Computed values

* amorphous In-Ga-Zn-O (In:Ga:Zn = 5:1:6), O atom (bonded to 2 In and 3 Zn; 3.44 Å from the defect) at interstitial H (charge -1; as H on metal; nearest metals In at 1.9 Å, Zn at 1.9 Å, Zn at 3.0 Å, In at 3.1 Å and In at 3.3 Å): LAK on r2SCAN geometries (remark: such values missed their lab check; a learned potential made the glass; usually not the lowest form at this charge) ¹⁷O NMR quadrupolar coupling parameter C_Q 1.53 MHz
* wurtzite AlN with 4.17% Li and 8.33% Hf on the cation sublattice, zero external stress, random alloy modelled by one Al42Hf4Li2N48 SQS: r2SCAN+rVV10 mean Bader net atomic charge on aluminum 2.50 e, mean Bader net atomic charge on hafnium 2.33 e, mean Bader net atomic charge on lithium 0.87 e, mean Bader net atomic charge on nitrogen -2.42 e
* single ruthenium atom substituted into the molybdenum lattice 2.1 Å beneath the (110) face: rev-vdW-DF2 (remark: this method missed its lab check on pure metals) substitution energy E_sub (Ru on the Mo site, elemental solid reference states) 0.65 eV, energy of segregation from the corresponding site 4.4 Å deep to this site (negative if favorable) 0.03 eV
* dissociation of adsorbed SiI2N(CH3)2 into SiIN(CH3)2* and I* on Si-terminated NbSi2(10-12): harmonic transition-state theory on RPBE//rev-vdW-DF2 log10 of the forward rate constant in s⁻¹ at 200 °C 9.4, log10 of the forward rate constant in s⁻¹ at 300 °C 10.0, log10 of the forward rate constant in s⁻¹ at 400 °C 10.3, log10 of the site-normalized backward rate constant in s⁻¹ at unit coverages, 300 °C 4.0
* α-cristobalite SiO2(101) with 4.9 single silanols per nm², C atom (in C13H17HfO; bonded to H, 2 C and Hf; one of 8 alike) of the adsorbed product of the step O-H* + Hf(MeCp)2Me(OMe) → O-Hf(MeCp)2(OMe)* + CH4, coverage 0.61 per nm²: r2SCAN on r2SCAN+rVV10 geometries (remark: the product may have lower forms) Q_Bader of C (ground state) -0.31 e, atoms-in-molecules (AIM) charge on C with the core vacancy present and its charge counted -1.29 e, adsorbate's uptake of Bader electrons in response to core ionisation (overstates the charge transfer) 0.10, full span of initial-state C 1s XPS shifts within the set of like atoms (highest − lowest) 0.34 eV
* dissociative electron capture by gaseous HNC to give CN + H⁻, parent molecule: hydrogen isocyanide: B2GP-PLYP-D3(BJ)//ωB97X-D3(BJ) (remark: not checked against measurements) thermochemical onset at 0 K 4.35 eV
* a-InGaZnO4 (cooling rate 270 K/ps), O atom (bonded to 1 In, 1 Ga and 1 Zn; to 1 In, 1 Ga and 2 Zn without the defect; 3.47 Å from the defect) at an O vacancy holding one H (charge +1; as H on metal; the missing O was bonded to 1 In and 2 Zn; nearest metals Zn at 1.8 Å, In at 2.2 Å, Zn at 2.3 Å, In at 2.8 Å and Ga at 3.1 Å): r2SCAN meta-GGA (remark: such values missed their lab check; a learned potential made the glass; includes a lasting rearrangement of the glass) ¹⁷O NMR quadrupolar coupling parameter C_Q 3.93 MHz, asymmetry ηQ of the quadrupole coupling tensor 0.66
* an isolated pair of neutral Na and La atoms, lowest electronic state found, classical scattering by the repulsive part of the potential, by centre-of-mass energy: scalar-relativistic LDA (remark: not checked against measurements) momentum-transport cross section for collisions at 100 eV 3.84 Å², momentum-transport cross section for collisions at 300 eV 2.19 Å², momentum-transport cross section for collisions at 1000 eV 1.11 Å², momentum-transport cross section for collisions at 3000 eV 0.525 Å²
* free pair of neutral chlorine and platinum atoms, collision treated classically, repulsive wall only, lowest state found, as a function of relative translational energy: scalar-relativistic r2SCAN (remark: not checked against measurements) momentum-transport cross section for collisions at 100 eV 4.05 Å², momentum-transport cross section for collisions at 300 eV 2.60 Å², momentum-transport cross section for collisions at 1000 eV 1.43 Å², momentum-transport cross section for collisions at 3000 eV 0.737 Å²
* Ca3Ir4Si4 (space group I-43m), r2SCAN-optimized geometry: r2SCAN meta-GGA ballistic-limit conductance per cross-sectional area, current crossing the (001) plane 0.217 ×10¹⁵ S/m², ballistic-limit conductance per cross-sectional area, current crossing the (110) plane 0.223 ×10¹⁵ S/m², ballistic-limit conductance per cross-sectional area, current crossing the (111) plane 0.230 ×10¹⁵ S/m²
* clean MgO(100) surface, O atom (bonded to C, and to Mg of the surface; O-C 1.24 Å, O-surface Mg 2.10 Å) of intact adsorbed W(CO)6, θ = 0.71 nm⁻²: PBEsol ΔSCF on r2SCAN+rVV10 geometries (remark: its lab check passed, but had no case like this) O 1s BE (vs. E_vac of the adsorbate-free surface, one-point calibration to experiment) 535.89 eV, O 1s BE shift from the substrate signal 1.85 eV
* gaseous SnMe2Et⁺, cation of: ethyldimethyltin: ωB97M-V//ωB97X-D3(BJ) multiplicity of the most stable spin state 1
* Si2ON2 (disilicon dinitride oxide) (space group Cmc2_1), Ca(Si) defect: HSE06 hybrid DFT (remark: a charge may not be stable; the host's gap may be too narrow) (−/0) charge transition level above the VBM 1.50 eV, (−/0) charge transition level below the CBM 5.10 eV
* gas-phase reaction SiHMe3 + HF → SiMe3F + H2: ωB97M-V//PBE0-D3(BJ) (remark: not checked against measurements; the barrier from the reactants' complex may be much higher) one-step enthalpic barrier at 298 K, measured from the isolated reactants 112.1 kJ/mol, Gibbs free energy of activation at 298 K and 1 bar (one step, relative to separated reactants) 152 kJ/mol, Gibbs free energy of activation at 500 K and 1 bar (one step, relative to separated reactants) 179 kJ/mol, Gibbs free energy of activation at 700 K and 1 bar (one step, relative to separated reactants) 207 kJ/mol
* molybdenite (molybdenum disulfide) (space group P6_3/mmc), W(Mo) defect, Δμi = 0 for all elements, relative to the elemental phases: r2SCAN+rVV10 with HSE06 band edges (remark: not checked against measurements) formation energy with the Fermi level at midgap 0.21 eV, favored charge state for the Fermi level at the gap center 0.00 e
* gaseous FeO(OH)2⁻, sextet, anion of: dihydroxooxoiron: r2SCAN-D4//ωB97X-D3(BJ) ΔE_elec (quartet − sextet) 0.04 eV
* diamond cubic silicon (space group Fd-3m), Cr(i) defect, charge +1, spin 5/2, about Td symmetry, nucleus: Si with 4 Si at 2.33 to 2.42 Å and 1 Cr at 2.47 Å, 2.47 Å from the atom with the most spin, mean of 4 alike: DD-PBE0 on HSE06 geometries (remark: the isotropic part lacks core polarization) isotropic HFCC of ²⁹Si 6.79 MHz, ²⁹Si anisotropic hyperfine parameter b (with A∥ = a + 2b) 0.94 MHz
* gaseous butylamine (BuNH2), C atom (bonded to 2 H and 2 C; C-C 1.52 Å), isolated gas-phase molecule: RPBE ΔSCF on r2SCAN+rVV10 geometries C 1s CEBE (vs. vacuum, calibrated to one measured line) 290.53 eV, ΔBE(C 1s) vs. gas-phase CH4 (reference C bonded to 4 H) -0.31 eV
* c-indium oxide, vanadium at the In position, 24d Wyckoff site, 6 O neighbors at an average of 2.19 Å, most favourable growth conditions, Δμ_V = -2.06 eV and Δμ_In = -0.02 eV relative to the elemental phases: r2SCAN with HSE06 band edges + a polaron self-interaction correction (remark: not checked against measurements) defect formation energy of the +1 charge state for EF at the valence band edge -2.59 eV
* A-lanthanum oxide, V(La)–N(O) center, charge +2, on the O site with 4 La at 2.37 to 2.45 Å, atom: O with 3 La at 2.28 to 2.32 Å, 2.5 Å from the defect: PBEsol ΔSCF on r2SCAN geometries (remark: such values missed their lab check) ΔEB(O 1s) relative to the same site in the perfect lattice -0.31 eV, O 1s BE shift referenced to the mean over O sites in the pristine host -0.18 eV
* fcc gold, Li(Au) defect: GGA-PBEsol (remark: this method missed its lab check) V_rel -3.6 Å^3, slope of the defect formation energy versus biaxial strain in the (111) plane (tensile positive) 25 meV/%, strain derivative of the defect formation energy under uniaxial tension along [100] 3 meV/%
* gas-phase reaction YCp2(NHMe) → YCp2 + NHMe: PBE0-D3(BJ) (remark: not checked against measurements) enthalpy of bond dissociation at 298 K 371.3 kJ/mol, reaction entropy at 298 K and 1 bar 184 J/(mol K)
* adsorbate-free W(100), one impact of a neutral 15 eV He atom, incident along the normal, on a line that passes 1.41 Å from W at the top and 1.74 Å from W at the top, slab at 0 K, at the moment of the greatest force on the projectile: r2SCAN+rVV10 on r2SCAN geometries (remark: not checked against measurements; one trajectory, not a mean) potential energy referenced to the undisturbed surface and a distant projectile 14.45 eV
* splitting of chemisorbed CCHCHCHCHC into adsorbed CCHCHCCHC and a hydrogen adatom on Si-terminated C54-type TiSi2(111): harmonic transition-state theory on optB88-vdW//rev-vdW-DF2 (remark: the same calculation in rev-vdW-DF2 missed its lab check on barriers; the surface itself rearranges; the barrier may be far too high, as the path may not begin at the reactant's lowest pose) log10 of the forward rate constant in s⁻¹ at 200 °C 0.2, log10 of the forward rate constant in s⁻¹ at 300 °C 2.4, log10 of the forward rate constant in s⁻¹ at 400 °C 3.9, log10 of the site-normalized backward rate constant in s⁻¹ at unit coverages, 300 °C 1.8
* the gas-phase ligand exchange MoO2(acac)2 + AlH3 → MoH(O)2(acac) + AlH2(acac), acac: acetylacetonate: PBE0-D3(BJ)//ωB97X-D3(BJ) (remark: not checked against measurements) singlet TS enthalpy relative to isolated reactants (T = 298 K) -69.5 kJ/mol
* Si2H6 adsorbed on fluorinated wurtzite ZnO(10-10), with 11.9 F per nm², coverage 0.75 per nm², reacted: split into SiH3 (on F) and SiH3 (on O), 1 Si-Si bond opened: RPBE-D3//r2SCAN+rVV10 (remark: not checked against measurements; electrons probably enter the slab's conduction band, so it's sensitive to the cell and method; the surface is metastable, as it has a lower form; other products may be lower) reaction energy for chemisorption from the gas, with reaction at the surface (negative = exothermic) -1.34 eV
* amorphous organosilicate dielectric (SiCOH) averaging 0.33 methyl groups per silicon atom (simulated as Si30C10O55H30), reaction Si-O + H2 → Si-H + H-O of one molecule with one Si-O bond, for one representative 1.61 Å Si–O bond, attacked Si coordinated by 4 O, leaving O by 2 Si, Si–O–Si angle 132°: rev-vdW-DF2 on r2SCAN+rVV10 geometries (remark: not checked against measurements; the glass is a bond-switching model) insertion energy of the intact molecule from the gas phase to a site beside the bond in the empty glass -0.10 eV
* MoSi2 (molybdenum disilicide), [001] step on the (110) surface, C11b structure, unreconstructed, one layer high, from the vicinal (310) surface with terraces 4.5 Å wide: r2SCAN+rVV10 on rescaled PBEsol geometries (remark: such dipoles came out smaller than the few measured ones) step dipole per period along the edge (positive values lower the work function) -0.499 D
* aqueous Ge-H scission on germanium (GeH(GeH3)2-H cluster) with F⁻ as the etching species, 3 extra explicit H2O, [etchant] = 1 M, direct route, no adduct: DLPNO-CCSD(T)/CBS//B3LYP-D4 plus ωB97M-V/SMD solvation (remark: this method missed its lab check; ωB97M-V's barriers for Ge and SiGe are far above those from measured etch rates) ΔG‡ at 25 °C (maximum rise in G from the reactants or any prior minimum) 192.9 kJ/mol, log₁₀(k_TST/s⁻¹) per bond (25 °C, [etchant] = 1 M) -21.0
* second transition state in the aqueous cleavage of the Si-Si bond of SiF-Si at a corner of a ten-atom cage cut from silicon and capped with H, as on a (111) face (a cluster model of silicon) by water, 3 further explicit waters, in pure water, associative path; at this point: Si-Si breaks and 2 H transfers: B3LYP-D4/C-PCM Si(central)–Si(leaving) bond length 3.635 angstrom, abs(ν_imag) 109 1/cm
* clean iridium (111) surface, reaction Ru(EtCp)2 → C14H17Ru* + H* (dissociative adsorption), 1.02 nm² surface cell: rev-vdW-DF2//r2SCAN+rVV10 (remark: not checked against measurements; other bonds change too) reaction energy relative to the separated reactants -0.78 eV
* gas-phase reaction Pb(NEtMe)2 → PbH(NEtMe) + MeN=CHMe: PBE0-D3(BJ) (remark: not checked against measurements) enthalpy change of the reaction at 298 K 92.3 kJ/mol, reaction entropy at 298 K and 1 bar 176 J/(mol K)